DFT (PBE) run on In2TeS (space group R-3m), at 1 GPa finished: volume = 26.4 Å³/atom